Al₃Ni in Pnma, #62, Al excess of 0.2 at.% by r²SCAN + transition-state theory with r²SCAN vibrations (remark: this method missed its lab check on diffusion in compounds; leaves out a mechanism that could be faster; a lower path may exist) -> -d ln D/d(1/k_BT) at 300 °C, D being the net-transport (not tracer) diffusivity of Al along a 2.46 eV, log₁₀(D_a / cm² s⁻¹) for net Al transport at 100 °C (non-tracer) -33.4, log₁₀(D_a / cm² s⁻¹) for net Al transport at 300 °C (non-tracer) -21.8, log₁₀(D_a / cm² s⁻¹) for net Al transport at 400 °C (non-tracer) -18.6, pre-exponential factor of the net-transport (not tracer) diffusion coefficient of Al along a 0.7 cm²/s, activation volume of the non-tracer, net-transport diffusivity of Al in the [100] direction 0.58 atomic volumes
InGaZnO₄ in a low-density amorphous state at 5.24 g/cm³, Zn atom (bonded to 4 O at 1.92 to 2.16 Å), quenched sample no. 8, free of defects by r²SCAN with semicore states (remark: such values missed their lab check; a learned potential made the glass; the sign means little, as η is near 1) -> ⁶⁷Zn quadrupole coupling C_Q (eQV_zz/h) -20.8 MHz
β-Si3N4(0001) with 6.0 OH and 6.0 NH per nm², carrying the product of O-H* + Ru(EtCp)2 → O-Ru(EtCp)* + EtCpH, reaction Ru(EtCp)* + H2 → RuH(EtCp)* + H* (with that H on an atom that held the fragment), cell footprint 1.50 nm², gas pressure set to 10 Pa by transition-state theory on r²SCAN+rVV10 (remark: not checked against measurements; includes a rearrangement of the surface; the slab has a lower form) -> Arrhenius activation energy of the reaction from the adsorbed state at 250 °C 0.93 eV, log10 of the forward prefactor in s⁻¹ at 250 °C, with the adsorbed state as the initial state 12.7, common logarithm of the forward reaction rate coefficient (per second, from the adsorbed state) at 250 °C 3.8, log10 of the gross forward rate per site in s⁻¹ at 250 °C, not corrected for the reverse reaction -2.8
CCCC adspecies on the Si termination of tetragonal WSi₂(112) by rev-vdW-DF2 -> shortest adsorbate-to-substrate C–Si bond distance 1.87 Å, shortest adsorbate-to-substrate C–W bond distance 2.25 Å, d_max(C-C) within the adsorbate 1.47 Å
gas-phase ligand exchange between TiBr₄ and Si₂H₆ to form TiHBr₃ and SiH₃SiH₂Br by PBE0-D3(BJ)//ωB97X-D3(BJ) (remark: not checked against measurements) -> Δ_rH(298 K) 92.2 kJ mol⁻¹
gaseous AlClBr, name: bromochloroaluminium by CCSD(T)//ωB97X-D3(BJ) (remark: not checked against measurements) -> vertical ionization energy 8.62 eV, VEA 1.93 eV, EA_adiab 2.43 eV, vertical electron detachment energy of the anion 2.95 eV
CsCl-type LaZn in Pm-3m, r2SCAN structure by LAK + Boltzmann transport with a constant mean free path (remark: not checked against measurements; the lattice has imaginary phonons at 295 K in one or more functionals) -> transverse Lorentz-force magnetoresistance Δρ/ρ (mean over three axes, B × MFP = 100 T nm) 0.54 %, transverse Lorentz-force magnetoresistance Δρ/ρ (mean over three axes, B × MFP = 1000 T nm) 14 %, longitudinal orbital MR ratio [ρ(B) − ρ(0)]/ρ(0) at Bℓ = 100 T nm, three-axis mean 0.17 %, longitudinal orbital MR ratio [ρ(B) − ρ(0)]/ρ(0) at Bℓ = 1000 T nm, three-axis mean 2.5 %
an O vacancy near the interface of amorphous Al2O3 on amorphous SiO2, 1.4 Å into the amorphous SiO2 from interface 2, at a site bonded to 1 Al + 1 Si, Fermi level at the VBM of amorphous Al2O3, against O2 molecules by HISS (remark: one site in one model; not converged with the cell's size; not checked against measurements) -> E^f (q = +1) 2.77 eV, E^f (q = 0) 5.78 eV
amorphous mixed oxide of indium, gallium and zinc in the atomic proportions 1:1:2, O atom (of a hydroxyl; neighbours Zn at 2.14 Å (which has 5 O), In at 2.18 Å (6 O), In at 2.37 Å (6 O); H at 0.967 Å; 0.97 Å from the defect) at interstitial H (charge +1; as a hydroxyl; nearest metals Zn at 2.5 Å, Zn at 2.6 Å, In at 2.7 Å, In at 2.8 Å and Ga at 2.9 Å), smeared by 1 eV, energy axis anchored to the peak position measured for ZnO by LAK with a full core hole on r²SCAN geometries (remark: such values missed their lab check; a learned potential made the glass; includes a lasting rearrangement of the glass) -> oxygen K-edge XAS onset (0.25 Mb cross-section threshold) 533.03 eV, spectral centroid E_c of the oxygen K-edge absorption in the range 528 to 548 eV 539.08 eV, position of the 1st of 3 absorption peaks at the O K edge 534.9 eV, absorption peak position E_peak at the O K edge (peak 2 of 3) 538.9 eV, oxygen K-edge NEXAFS peak position (3rd peak out of 3) 546.6 eV
thermal ALD of molybdenum films on Mo(110) from MoI₄, with CH₃CH(CH₃)OH as the second reactant, doses: 10 Pa for 2 s then 100 Pa for 10 s, with 5 s purges by a mean-field microkinetic model on r²SCAN+rVV10//rev-vdW-DF2 (worse than guessing on published processes) (remark: this model missed its lab check; unlimited, CVD-like growth from an endless supply of gas) -> net number of Mo atoms deposited per unit area per cycle at 400 °C 1.4 atoms/nm²
the gas-phase ion-pair formation e⁻ + WO2Et2 → W(O)Et2⁺ (rearranged) + O⁻ + e⁻ by ωB97M-V//ωB97X-D3(BJ) (remark: not checked against measurements) -> 0 K thermochemical threshold energy 12.53 eV
PhSH adsorbed on bare α-MoO3(010), coverage 0.77 per nm², intact by r²SCAN+rVV10 (remark: the gap nearly closes, so it's sensitive to the cell and method) -> surface distortion energy 0.02 eV, molecular deformation energy on adsorption 0.01 eV, interaction energy of the strained adsorbate and surface in the distortion/interaction analysis -0.54 eV, nonlocal dispersion contribution to the adsorption energy -0.31 eV
(100)-(2×1) Si₀.₅Ge₀.₅ with one Cl on each dimer atom, etch step (*Si)2(*SiCl)GeCl + Cl2(g) → (*Si)2GeCl2 + *SiCl2 (Cl2 breaking the Ge-Si dimer bond), four-coordinate germanium site, initial bond distances 2.16 Å to chlorine and 2.40, 2.41 and 2.46 Å to silicon, 1.22 nm² cell by HSE06-D3(BJ)//r²SCAN+rVV10 with a ωB97M-V cluster correction (remark: not checked against measurements; one random arrangement of the alloy) -> E_ads of the reactant prior to reaction (more negative = stronger binding) -0.18 eV, energy of reaction, separated reactants to product -1.70 eV
fluorinated (1̄11) surface of monoclinic ZrO₂ with 18.0 F atoms per nm², ligand transfer F* + HBr → Br* + HF, which hands Br to a top Zr atom (originally bonded to 5 F and 3 O), 1.33 nm² supercell by r²SCAN+rVV10 (remark: not checked against measurements; the starting site has a lower form; the surface is metastable, as it has a lower form) -> E_ads of the reactant prior to reaction (more negative = stronger binding) -0.36 eV
dissociation of adsorbed CH₃N into adsorbed CH₂N and H on the Al/Rh-terminated RhAl(110) surface by r²SCAN+rVV10//rev-vdW-DF2 (remark: the same calculation in rev-vdW-DF2 missed its lab check) -> activation energy (E_a) relative to the adsorbed reactant state 0.79 eV
wurtzite AlN with Zn on 33.3% of the cation sites and V on 16.7% of the cation sites, stress-free, one quasi-random Al24Zn16V8N48 cell by r²SCAN+rVV10 -> mean Bader net atomic charge on aluminum 2.50 e, mean Bader net atomic charge on vanadium 1.98 e, mean Bader net atomic charge on zinc 1.12 e, mean Bader net atomic charge on nitrogen -1.95 e
4H-SiC, Ru at the Si position, 4H polytype, Si(h) site, q = 0 by DFT (PBEsol) (remark: from a small supercell, whose images affect the defect strongly) -> Ru–C distance to the 3 nearest C neighbors 1.97 Å, Ru–C bond-stretching force constant (3 nearest C neighbours) 11.2 eV/Å², Ru–C distance (4th nearest C atom) 2.00 Å, Ru–C stretching force constant for the 4th nearest C atom 11.7 eV/Å²
the gas-phase dissociation GeH2(OH)2 → GeH(OH)2 + H by PBE0-D3(BJ)//ωB97X-D3(BJ) (remark: not checked against measurements) -> bond dissociation energy at 0 K 3.35 eV
Σ17 (223) twin boundary in B20 CoSi by r2SCAN meta-GGA (remark: not checked against measurements; r2SCAN probably overstates its magnetism; a lower structure may exist; may not be converged) -> work of separation of the interface 3.46 J m⁻²
Al₀.₇₅Sc₀.₂₅N (wurtzite), B content 8.33% of cation sites, (0001) film, +1% biaxial strain, one Al₃₂Sc₁₂B₄N₄₈ SQS, single-domain by r²SCAN+rVV10 (remark: this method missed its lab check) -> effective piezoelectric coefficient d33,f of a clamped film along the film normal 11.54 pm/V
amorphous oxide of In and Ga in the atomic ratio 1:1, O atom (bonded to 2 In and 1 Ga at 1.83 to 2.10 Å), quenched sample no. 4, free of defects by HSE06 on r²SCAN geometries (remark: such values missed their lab check; a learned potential made the glass) -> ¹⁷O NMR quadrupolar coupling parameter C_Q 5.17 MHz
wurtzite GaN, La at the Ga position, isotropic average, with 1e20 neutral defects per cm³ by PBEsol (partly with r²SCAN force constants) + T-matrix and Boltzmann transport (remark: the same calculation in r2SCAN missed its lab check; from a small supercell, whose images affect the defect strongly) -> lattice thermal conductivity κ_L at 200 K 117 W/m·K, lattice thermal conductivity κ_L at 400 K 71.8 W/m·K, lattice thermal conductivity κ_L at 600 K 53.4 W/m·K
exposed (100) plane of delta-phase ZnCl₂, reaction Zn(PMe3)* + PMe3(g) → Zn(PMe3)2* at a top Zn atom (originally bonded to 4 Cl), 1.82 nm² supercell by rev-vdW-DF2//r²SCAN+rVV10 (remark: not checked against measurements; a state may be metastable) -> reaction energy of the ligand's uptake -0.66 eV
Si(100)(2×1)-Cl, one Cl atop each dimer atom, etch step Cl2(g) → Cl (held as an anion, near the surface but with no covalent bond to it) + Cl (on the site's own Si and its neighbour Si), with the surface's Si-Si (the named bond) parted (the first reaction of Cl2 near the Si-Si dimer bond of (*Si)2(*SiCl)SiCl), 1.18 nm² supercell by rev-vdW-DF2//r²SCAN+rVV10 (remark: not checked against measurements) -> E_ads of the reactant prior to reaction (more negative = stronger binding) -0.16 eV, energy of reaction, separated reactants to product -0.22 eV
reaction MoI4* + SiCl3* → MoI3* + SiCl3I* on Si-terminated hexagonal MoSi2(10-11) by RPBE//rev-vdW-DF2 (remark: the surface itself rearranges; close to its periodic image, so may depend on the cell's size; only an estimate, as no saddle converged; further bonds break past the saddle) -> activation energy E_a (reference: reactants adsorbed separately) 0.87 eV
reaction YO(OH)(g) + e⁻ → YO⁻(g) + OH(g) by r²SCAN-D4//ωB97X-D3(BJ) (remark: not checked against measurements) -> 0 K thermochemical threshold energy 3.46 eV
(011̄2) facet of InF₃, reaction In* + F* + Ga(NMe2)3(g) → In(NMe2)* + GaF(NMe2)2(g) at a top In atom (originally bonded to 6 F), 1.17 nm² supercell by rev-vdW-DF2//r²SCAN+rVV10 (remark: not checked against measurements) -> reaction energy of the ligand's uptake -0.51 eV
cubic BAs in F4̄3m, #216, Sb at the B position, charge state +1, 1 unpaired electron, free-carrier scattering neglected, defect concentration 1 × 10²⁰ cm⁻³ by HSE06 (partly with r²SCAN force constants) + T-matrix and Boltzmann transport (remark: the same calculation in r2SCAN missed its lab check on dopants that give free carriers; leaves out scattering by the defect's spin or reorientation; from a small supercell, whose images affect the defect strongly) -> defect contribution to the mean phonon scattering rate at 1.5 THz 14 ns⁻¹, defect contribution to the mean phonon scattering rate at 2 THz 330 ns⁻¹, defect contribution to the mean phonon scattering rate at 3 THz 36 ns⁻¹, defect contribution to the mean phonon scattering rate at 4 THz 63 ns⁻¹, defect contribution to the mean phonon scattering rate at 6 THz 68 ns⁻¹, defect contribution to the mean phonon scattering rate at 8 THz 68 ns⁻¹
gas-phase dissociation AlH2(OtBu)⁺ → AlH2⁺ + OtBu by ωB97M-V//ωB97X-D3(BJ) (remark: not checked against measurements) -> fragmentation energy at 0 K 2.74 eV
gas-phase negative ion formation via e⁻ + CH₂FCHF₂ → CH₂FCHF + F⁻, parent molecule: 1,1,2-trifluoroethane by PBE0-D3(BJ)//ωB97X-D3(BJ) (remark: not checked against measurements) -> 0 K thermochemical threshold energy 1.68 eV
hydroxylated monoclinic HfO₂ (001) slab, 7.6 bridging OH per nm², 7.6 OH per nm² replaced by Cl, 1.05 nm² supercell by r²SCAN+rVV10 -> broken backbonds per supercell 0.0
Σ99 (7 7 10)[1-10] symmetric tilt grain boundary in bcc W by r2SCAN meta-GGA (remark: not checked against measurements) -> Griffith work of fracture to the crystal's plain, relaxed surfaces 5.24 J m⁻², energy per unit area to cleave the defect-free crystal along the boundary planes 7.80 J m⁻²